SnGeO<sub>4</sub> in P2<sub>1</sub>2<sub>1</sub>2, no. 18
functional: r2SCAN meta-GGA
lowest zone-center optical phonon frequency (negative if imaginary): 160.4 cm^-1
isotropic average of the lattice thermal conductivity tensor at 300 K: 15.79 W/mK
isotropic average of the lattice thermal conductivity tensor at 300 K in the absence of isotopic disorder: 16.15 W/mK

MgZn<sub>4</sub>SeTe<sub>4</sub> in Imm2, no. 44
functional: r²SCAN+D3(BJ)
lowest zone-center optical phonon frequency (negative if imaginary): 38.35 cm^-1
relative permittivity ε<sub>r</sub> (electronic contribution, averaged over directions): 6.935
isotropically averaged refractive index n(λ → ∞): 2.634

WFe<sub>2</sub>Ni in P4/mmm, no. 123, P = 7.5 GPa
functional: PET-OMat-S (machine-learned potential)
lowest zone-center optical phonon frequency (negative if imaginary): 158.3 cm^-1

Cu<sub>2</sub>ZnSnO<sub>4</sub> in C2/m, no. 12
functional: DFT (PBEsol)
lowest zone-center optical phonon frequency (negative if imaginary): 79.73 cm^-1

BaSrPtI in P21/m
functional: DFT (PBEsol)
lowest zone-center optical phonon frequency (negative if imaginary): 45.96 cm^-1

PtS<sub>2</sub>Cl<sub>6</sub> in P-1, no. 2, P = 4 GPa
functional: rVV10
lowest zone-center optical phonon frequency (negative if imaginary): 68.54 cm^-1

kesterite-type copper zinc tin sulfide, +3% strain along [001], no Poisson relaxation
functional: r2SCAN meta-GGA
lowest zone-center optical phonon frequency (negative if imaginary): 78.27 cm^-1

Hf<sub>2</sub>TiInC in P4/mmm, no. 123
functional: HSE06 hybrid DFT
lowest zone-center optical phonon frequency (negative if imaginary): 124.3 cm^-1

Nb<sub>3</sub>Ru in Fm-3m, no. 225
functional: CHGNet 0.3.0 (machine-learned potential)
lowest zone-center optical phonon frequency (negative if imaginary): 64.74 cm^-1

HgAlSI in P3m1, no. 156
functional: DFT (PBEsol)
remark: doubtful: it relaxed to a cell whose proportions differ from the given one's by over 8%
lowest zone-center optical phonon frequency (negative if imaginary): 18.19 cm^-1
relative permittivity ε<sub>r</sub> (electronic contribution, averaged over directions): 6.051
isotropically averaged refractive index n(λ → ∞): 2.460

Ba<sub>2</sub>SeH<sub>2</sub> in I4/mmm, no. 139
functional: PET-OMat-S+D3(BJ) (machine-learned potential)
lowest zone-center optical phonon frequency (negative if imaginary): 67.97 cm^-1

Sr<sub>4</sub>Au<sub>4</sub>As<sub>3</sub>P in Imm2, no. 44, under biaxial strain of -1% in the (001) plane
functional: DFT (PBEsol)
lowest zone-center optical phonon frequency (negative if imaginary): 19.85 cm^-1